Computed values

## ZrMnCoP2 (I-4m2, no. 119)
DFT-r2SCAN results
P 3p electron count per atom (filled states): 3.6
normalized first moment of the occupied P 3p projected density of states about E_F: -5.79 eV